First-principles data

Calculations on Y4SiAsS2 in P2/m with DFT (r2SCAN) yield an unscreened intraband plasma energy of 3.89 eV, a lowest-energy plasmon of 16.68 eV, a percentage of solar radiation absorbed by an opaque slab of 63 %, a visible transmittance T_vis at a film thickness of 10 nm of 48 %, a width of the energy range where the principal components of Re ε differ in sign of 0.00 eV and a mean ε2 over 800–2500 nm (interband only, no Drude term) of 3.0.

Calculations on La5Cu4Ag in P4/mmm with DFT (r2SCAN) yield an unscreened intraband plasma energy of 4.86 eV, a minimum unscreened plasma energy over polarizations of 4.34 eV, a lowest-energy plasmon of 10.86 eV, a plasmonic figure of merit −ε′/ε″ at 633 nm of 0.17, a percentage of solar radiation absorbed by an opaque slab of 41 % and a visible transmittance T_vis at a film thickness of 10 nm of 30 %.

Calculations on Ca3Y2Mg4 in P-3m1 with DFT (r2SCAN) yield an unscreened intraband plasma energy of 3.00 eV, a minimum unscreened plasma energy over polarizations of 2.91 eV, a lowest-energy plasmon of 10.23 eV, a plasmonic figure of merit −ε′/ε″ at 633 nm of 0.49, a percentage of solar radiation absorbed by an opaque slab of 37 % and a visible transmittance T_vis at a film thickness of 10 nm of 42 %.

With DFT (r2SCAN), we obtain for SrPtSbO6 in P312 an unscreened intraband plasma energy of 0.93 eV, a minimum unscreened plasma energy over polarizations of 0.82 eV, a lowest-energy plasmon of 0.91 eV, a transparency window width above the plasmon energy of 0.23 eV, a percentage of solar radiation absorbed by an opaque slab of 85 % and a visible transmittance T_vis at a film thickness of 10 nm of 92 %.

Calculations on Zr2TaNbGe2 in Immm with DFT (r2SCAN) yield an unscreened intraband plasma energy of 4.34 eV, a minimum unscreened plasma energy over polarizations of 3.49 eV, a lowest-energy plasmon of 18.55 eV, a percentage of solar radiation absorbed by an opaque slab of 43 %, a visible transmittance T_vis at a film thickness of 10 nm of 20 % and a width of the energy range where the principal components of Re ε differ in sign of 0.00 eV.

Calculations on Li8La7Ge10 in Cmmm with DFT (r2SCAN) yield an unscreened intraband plasma energy of 1.76 eV, a minimum unscreened plasma energy over polarizations of 1.01 eV, a lowest-energy plasmon of 13.38 eV, a percentage of solar radiation absorbed by an opaque slab of 55 %, a visible transmittance T_vis at a film thickness of 10 nm of 26 % and a width of the energy range where the principal components of Re ε differ in sign of 0.00 eV.

With DFT (r2SCAN), we obtain for BiNbNiSe3 in P21/m an unscreened intraband plasma energy of 2.43 eV, a minimum unscreened plasma energy over polarizations of 1.73 eV, a lowest-energy plasmon of 18.45 eV, a percentage of solar radiation absorbed by an opaque slab of 55 %, a visible transmittance T_vis at a film thickness of 10 nm of 33 % and a width of the energy range where the principal components of Re ε differ in sign of 0.00 eV.

With DFT (r2SCAN), we obtain for Zr2TiAgO in P4/mmm an unscreened intraband plasma energy of 3.33 eV, a minimum unscreened plasma energy over polarizations of 2.54 eV, a lowest-energy plasmon of 13.94 eV, a plasmonic figure of merit −ε′/ε″ at 633 nm of 0.05, a percentage of solar radiation absorbed by an opaque slab of 42 % and a visible transmittance T_vis at a film thickness of 10 nm of 25 %.

Calculations on SrMg2Ir2 in I4/mmm with DFT (r2SCAN) yield an unscreened intraband plasma energy of 1.58 eV, a minimum unscreened plasma energy over polarizations of 1.06 eV, a lowest-energy plasmon of 9.48 eV, a percentage of solar radiation absorbed by an opaque slab of 46 %, a visible transmittance T_vis at a film thickness of 10 nm of 18 % and a width of the energy range where the principal components of Re ε differ in sign of 0.00 eV.

Calculations on Mg2MnNi3 in P63/mmc with DFT (r2SCAN) yield an unscreened intraband plasma energy of 3.87 eV, a minimum unscreened plasma energy over polarizations of 3.68 eV, a lowest-energy plasmon of 12.09 eV, a plasmonic figure of merit −ε′/ε″ at 633 nm of 0.33, a percentage of solar radiation absorbed by an opaque slab of 39 % and a visible transmittance T_vis at a film thickness of 10 nm of 25 %.

With DFT (r2SCAN), we obtain for Zr5InPb3 in P63/mcm an unscreened intraband plasma energy of 2.64 eV, a minimum unscreened plasma energy over polarizations of 1.94 eV, a lowest-energy plasmon of 15.75 eV, a percentage of solar radiation absorbed by an opaque slab of 48 %, a visible transmittance T_vis at a film thickness of 10 nm of 26 % and a width of the energy range where the principal components of Re ε differ in sign of 0.00 eV.

Calculations on AgTa2S4 in P-3m1 with r²SCAN+rVV10 yield an unscreened intraband plasma energy of 2.71 eV, a minimum unscreened plasma energy over polarizations of 0.50 eV, a lowest-energy plasmon of 0.96 eV, a transparency window width above the plasmon energy of 0.14 eV, a percentage of solar radiation absorbed by an opaque slab of 68 % and a visible transmittance T_vis at a film thickness of 10 nm of 55 %.

Calculations on La in P6/mmm with DFT (r2SCAN) yield an unscreened intraband plasma energy of 4.37 eV, a minimum unscreened plasma energy over polarizations of 3.80 eV, a lowest-energy plasmon of 8.69 eV, a plasmonic figure of merit −ε′/ε″ at 633 nm of 0.60, a percentage of solar radiation absorbed by an opaque slab of 28 % and a visible transmittance T_vis at a film thickness of 10 nm of 20 %.

Calculations on W4Mo4Cr in Fmmm with DFT (r2SCAN) yield an unscreened intraband plasma energy of 7.34 eV, a minimum unscreened plasma energy over polarizations of 6.95 eV, a lowest-energy plasmon of 10.90 eV, a percentage of solar radiation absorbed by an opaque slab of 36 %, a visible transmittance T_vis at a film thickness of 10 nm of 15 % and a width of the energy range where the principal components of Re ε differ in sign of 0.00 eV.

Calculations on AuIn8Bi2 in C2/m with DFT (r2SCAN) yield an unscreened intraband plasma energy of 4.61 eV, a minimum unscreened plasma energy over polarizations of 3.17 eV, a lowest-energy plasmon of 10.97 eV, a plasmonic figure of merit −ε′/ε″ at 633 nm of 0.88, a percentage of solar radiation absorbed by an opaque slab of 24 % and a visible transmittance T_vis at a film thickness of 10 nm of 16 %.

With DFT (r2SCAN), we obtain for Mg3TaRh4 in Pmmm an unscreened intraband plasma energy of 3.86 eV, a minimum unscreened plasma energy over polarizations of 3.47 eV, a lowest-energy plasmon of 14.91 eV, a percentage of solar radiation absorbed by an opaque slab of 43 %, a visible transmittance T_vis at a film thickness of 10 nm of 22 % and a width of the energy range where the principal components of Re ε differ in sign of 0.00 eV.

With DFT (r2SCAN), we obtain for La2Cu7Al in P-4m2 an unscreened intraband plasma energy of 4.53 eV, a minimum unscreened plasma energy over polarizations of 3.22 eV, a lowest-energy plasmon of 12.03 eV, a plasmonic figure of merit −ε′/ε″ at 633 nm of 0.76, a percentage of solar radiation absorbed by an opaque slab of 31 % and a visible transmittance T_vis at a film thickness of 10 nm of 33 %.

With DFT (r2SCAN), we obtain for ZrIrPdZn in F-43m an unscreened intraband plasma energy of 5.34 eV, a lowest-energy plasmon of 13.47 eV, a plasmonic figure of merit −ε′/ε″ at 633 nm of 0.08, a percentage of solar radiation absorbed by an opaque slab of 42 %, a visible transmittance T_vis at a film thickness of 10 nm of 37 % and a mean ε2 over 800–2500 nm (interband only, no Drude term) of 35.

Calculations on Sr2Ag2In3 in C2/m with DFT (r2SCAN) yield an unscreened intraband plasma energy of 4.20 eV, a minimum unscreened plasma energy over polarizations of 3.47 eV, a lowest-energy plasmon of 10.13 eV, a plasmonic figure of merit −ε′/ε″ at 633 nm of 0.67, a percentage of solar radiation absorbed by an opaque slab of 34 % and a visible transmittance T_vis at a film thickness of 10 nm of 29 %.

With DFT (r2SCAN), we obtain for MgAg7 in Fm-3m an unscreened intraband plasma energy of 8.55 eV, a lowest-energy plasmon of 7.12 eV, a plasmonic figure of merit −ε′/ε″ at 633 nm of 8.3, a percentage of solar radiation absorbed by an opaque slab of 9 %, a visible transmittance T_vis at a film thickness of 10 nm of 57 % and a mean ε2 over 800–2500 nm (interband only, no Drude term) of 5.1.

Calculations on Sr3Cu4As4 in P-3m1 with DFT (r2SCAN) yield an unscreened intraband plasma energy of 2.77 eV, a minimum unscreened plasma energy over polarizations of 0.50 eV, a lowest-energy plasmon of 13.77 eV, a percentage of solar radiation absorbed by an opaque slab of 61 %, a visible transmittance T_vis at a film thickness of 10 nm of 37 % and a width of the energy range where the principal components of Re ε differ in sign of 0.56 eV.

Calculations on Ba2Pt4ZnIn3 in P-4m2 with DFT (r2SCAN) yield an unscreened intraband plasma energy of 4.44 eV, a minimum unscreened plasma energy over polarizations of 3.16 eV, a lowest-energy plasmon of 10.50 eV, a plasmonic figure of merit −ε′/ε″ at 633 nm of 0.62, a percentage of solar radiation absorbed by an opaque slab of 38 % and a visible transmittance T_vis at a film thickness of 10 nm of 38 %.

Calculations on Ca2Zn4AlSi3 in P-4m2 with DFT (r2SCAN) yield an unscreened intraband plasma energy of 4.27 eV, a minimum unscreened plasma energy over polarizations of 1.67 eV, a lowest-energy plasmon of 14.12 eV, a percentage of solar radiation absorbed by an opaque slab of 47 %, a visible transmittance T_vis at a film thickness of 10 nm of 20 % and a width of the energy range where the principal components of Re ε differ in sign of 0.34 eV.

Calculations on Ca2RhSn2 in C2/m with DFT (r2SCAN) yield an unscreened intraband plasma energy of 3.27 eV, a minimum unscreened plasma energy over polarizations of 2.27 eV, a lowest-energy plasmon of 12.85 eV, a plasmonic figure of merit −ε′/ε″ at 633 nm of 0.01, a percentage of solar radiation absorbed by an opaque slab of 48 % and a visible transmittance T_vis at a film thickness of 10 nm of 33 %.